Computed values

DFT (r2SCAN) run on cubic Sr12Ga6Sn in Im-3 finished: DOS at EF with SOC = 0.61 per eV per atom
r2SCAN+U run on tetragonal Mn2HfGe4O12 in P4/nbm finished: electron DOS effective mass = 0.39 m0, effective density of states in the conduction band at 300 K = 6e+18 cm⁻³, spacing of the two lowest conduction bands in the spin channel of the CBM = 1.06 eV, hole effective mass mp* = 14 m0, density of states effective mass of holes = 10 m0, effective density of states in the valence band at 300 K = 8.1e+20 cm⁻³
DFT (r2SCAN) run on monoclinic CaZnTeO5 in C2/c finished: magnitude of the Zn quadrupole coupling constant = 10.7 MHz, highest Zn NQR frequency = 3.14 MHz, main component Vzz of the EFG tensor at Te = 18.0 ×10²¹ V/m², Te quadrupolar asymmetry parameter ηQ = 0.50
r2SCAN+rVV10 run on tetragonal SrLaBi in I4/mmm finished: 6p orbital population per Bi atom (occupied states) = 4.3, bismuth 6p band centre (filled states only, Fermi level at zero) = -2.38 eV